Computed values

GFN1-xTB (tight binding) run on ordered In0.5Ga0.25Al0.25N in No. 8 finished: ΔE_mix vs. Cm Ga3AlN4 and Cm In3AlN4 = -34.42 meV per atom